Within r²SCAN+rVV10, CsI$_2$F (space group No. 123) is found to have a volume of 37.1 Å³ per atom.

Within r²SCAN, TlCrSe$_2$ (space group No. 160) (remark: the magnetic order is undecided) is found to have a largest atomic moment of 2.98 μB, a magnetisation of 0.37 T, a size of the spin polarisation at Fermi level of 77 % and a lead of parallel spins over the best other order of 2 meV per magnetic atom.